DFT results

PBEsol on r2SCAN geometries gives Pd interstitial migration in hexagonal Zr (space group No. 194) (remark: not checked against measurements; activation energies built on it missed their lab check) an Em (3D) of 0.18 eV.

RPBE ΔSCF on r2SCAN+rVV10 geometries predicts that a Si atom (in C3H9Si; bonded to 3 C, and to 3 Cu of the surface) of the adsorbed product of the step SiHMe3 → SiMe3* + H* on bare Cu(111) slab (areal coverage of 1.14 per square nanometer) (remark: not checked against measurements; the product may have lower forms) has a core-level Si 2p3/2 binding-energy shift (relative to Si bonded to H and 3 C in gaseous SiHMe3, after adding the adsorbate-free surface's work function) of -1.74 eV.